Computed values

DFT (r2SCAN) run on Mg3ZnS3Se [Pmm2] finished: mean interatomic distance between magnesium and its 4 nearest neighbouring atoms = 2.478 Å